sodium antimony hexafluoride [#225], uniaxial strain ε = -1.5% along [111] by r²SCAN => electron band mass 0.89 m₀
LaKTe2 [#166] by LAK => electron band mass 0.59 m₀